Simulation summary

compound  space group  functional  result
ScMg2Ag3  P4/mmm  DFT-r2SCAN  volume 19 Å³ per atom
AlPd₄Sc₅  P4/mmm  DFT-r2SCAN  states at the Fermi level 0.61 per eV per atom
Cs2CO3  P63/mmc  DFT-r2SCAN  computed band gap 3.8 eV
CuPt₆Rh  C2/m  DFT-r2SCAN  site moments (Rh) 0.79 μB; site moments (Cu) 0.04 μB